Calculated properties

With HSE06 hybrid DFT, we obtain for an O vacancy plus H close to the interface between monoclinic-phase HfO2(001) and amorphous SiO2 (m-HfO2 side of interface 2, defect-interface separation 0.5 Å) (remark: one site in one model; this method missed its lab check) a CTL (+1/-1) relative to the m-HfO2 VBM of 4.26 eV.